DFT results

When rhenium incorporated on the germanium sublattice in monoclinic Ag2GeS3 (Cm) (1 in 6) is calculated with PBEsol (remark: doubtful: the moment doesn't fit the electron count, so bands are partly filled on this k-mesh), the total magnetic moment per cell is 0.750 μB and the maximum spin magnetic moment on a single atom is 0.332 μB. We ran rVV10 on indium incorporated on the lead sublattice in rhombohedral BaPb2C2O6F2 (R-3m) (1 in 8) and found that its total magnetic moment per cell is 1 μB. We ran PBEsol on cobalt incorporated on the lead sublattice in pyrite-type PbO2 (1 in 8) (remark: doubtful: the moment doesn't fit the electron count, so bands are partly filled on this k-mesh) and found that its total magnetic moment per cell is 1.237 μB and its maximum spin magnetic moment on a single atom is 0.873 μB. We ran r2SCAN+D3(BJ)-ATM on Ta substituting for V (site 2 of 3) in Ba2V3O9 (P21) (1 in 6) and found that its total magnetic moment per cell is 2 μB and its maximum spin magnetic moment on a single atom is 0.769 μB. When indium incorporated on the lead sublattice in orthorhombic Cs-K-Cd-Pb compound CsKCdPb (Ama2) (1 in 8) is calculated with PBEsol, the total magnetic moment per cell is 1 μB and the maximum spin magnetic moment on a single atom is 0.121 μB. We ran r2SCAN on tellurium incorporated on the chlorine sublattice (site 1 of 2) in triclinic CuGaCl2I2 (P1) (1 in 12) and found that its total magnetic moment per cell is 1 μB and its maximum spin magnetic moment on a single atom is 0.312 μB. We ran PBE0-1/3 on titanium incorporated on the copper sublattice in tetragonal copper aluminum telluride CuAlTe2 (I-42d) (1 in 8) and found that its total magnetic moment per cell is 3 μB and its maximum spin magnetic moment on a single atom is 1.752 μB. When phosphorus incorporated on the oxygen sublattice in alpha-cristobalite GeO2 (P41212) (1 in 16) is calculated with r2SCAN+rVV10, the total magnetic moment per cell is 1 μB and the maximum spin magnetic moment on a single atom is 0.474 μB.